crystal & symmetry & functional & result \\
\hline
Ga2Ir & Fm-3m & hybrid DFT (HSE06) & DOS near EF (about ±0.2 eV) 0.373 states/eV per atom; mean Fermi velocity ⟨vF⟩ 10.20 10⁵ m/s \\
Al3As6Ga4P & R3m & hybrid DFT (HSE06) & formation energy -0.55 eV atom⁻¹ \\